{"formula": "YSnAs2", "sg": "P4/mmm", "xc": "GGA-PBEsol", "remark": "doubtful: the cell and its end members may not have kept one structure", "energy of mixing ΔE_mix (reference states: SnAs and YAs, both in space group Fm-3m) [meV atom⁻¹]": 101.9}